DFT results

Crystal & Space group & Theory & Result \\
\hline
Zr5Si3Sb & P63/mcm & DFT (r2SCAN) & bandgap calculated with spin–orbit coupling (SOC) 0.00 eV \\
Cs3F5Pd & P4/mbm & DFT (r2SCAN) & DOS effective mass md* of the conduction band 43 mₑ; CB effective density of states at room temperature 7.1e+21 cm^-3; energy separation to the next conduction band 0.00 eV; valence-band density-of-states effective mass 45 mₑ; effective density of states in the valence band at room temperature 7.6e+21 cm^-3; ΔE(VB1–VB2) 0.00 eV \\